HSEsol run on O6PbTi2 (C2/m) finished: volume = 12 Å³/atom